DFT results

PET-OMAD-S (machine-learned potential) run on TaSn2 (P6422) finished: shear modulus (Hill average) = 71.23 GPa, Young's modulus (Hill average) = 180.3 GPa, energy relative to the Fddd structure = 106.5 meV/atom, Poisson's ratio (Hill average) = 0.266, longitudinal speed of sound in a polycrystal = 4.405 km/s, transverse speed of sound in a polycrystal = 2.488 km/s
PBEsol run on Mn7Sn (I4/mmm) (remark: not the ground state; doubtful) finished: bulk modulus = 170 GPa
DD-PBE0 run on Ba2Hg4Si3GeO14 (Pm) finished: theoretical smallest direct gap = 3.249 eV
PBEsol run on MgFe4Ga3 (R-3m), at 8 GPa finished: lattice constant a = 4.030 Å, lattice constant c = 19.78 Å, density = 8.183 g/cm³, mean distance to the nearest neighbour = 2.413 Å, mean distance from the Fe site to its first shell of neighbours = 2.561 Å
PBEsol run on Cd2Be3Te5 (I-4m2) finished: elastic constant C13 = 40.59 GPa, elastic constant C33 = 81.58 GPa, elastic constant C44 = 30.89 GPa, Poisson's ratio (Hill average) = 0.292, longitudinal speed of sound in a polycrystal = 3.905 km/s, transverse speed of sound in a polycrystal = 2.115 km/s
r2SCAN run on V2Nb7 (C2/m), at 2 GPa finished: bulk modulus = 182 GPa
HSEsol run on BaCo3Cu2 (P6/mmm) finished: transverse speed of sound in a polycrystal = 2.131 km/s, elastic Debye temperature = 280.0 K
DD-r²SCANH run on C24H16S2 (P21/c), at 2 GPa finished: theoretical smallest direct gap = 3.075 eV
HSE06 run on Mg2AgGaTe3Se (Cm), Cm order with 50% unlike pairs finished: volume = 30.6 Å³/atom
SevenNet-l3i5 (machine-learned potential) run on GdCoGe3 (I4mm) finished: elastic constant C44 = 16.38 GPa, Poisson's ratio (Hill average) = 0.397, longitudinal speed of sound in a polycrystal = 4.033 km/s, transverse speed of sound in a polycrystal = 1.664 km/s, elastic Debye temperature = 213.2 K
r2SCAN run on MgRuIrSn (F-43m) finished: volume = 15.6 Å³/atom
r2SCAN run on V4Mo3Fe (P4/mmm) (remark: doubtful) finished: density of states within about 0.2 eV of the Fermi level = 0.579 states/eV per atom, spin polarisation near the Fermi level = 11.08 %, largest spin moment on one atom = 2.407 μB
HSE06 run on Sc6AsP2Sb3 (C2/m), -1.5% biaxial strain in the (010) plane finished: density of states within about 0.4 eV of the Fermi level = 0.142 states/eV per atom, energy relative to the unstrained cell = 5.257 meV/atom, mean in-plane stress, positive in tension = -2.591 GPa
MS2 run on VCo (P4/nmm) (remark: doubtful: it includes the strain energy of another functional's geometry) finished: formation energy = -0.22 eV/atom
r2SCAN run on LiMgCu12Al2 (Imm2), +0.8% biaxial strain in the (010) plane finished: longest distance from Li to its first shell of neighbours = 2.604 Å, strain normal to the (010) plane = -0.418 %
r2SCAN run on Ni2Au3CuSn6 (P-31m), +1% biaxial strain in the (0001) plane finished: strain normal to the (0001) plane = -0.835 %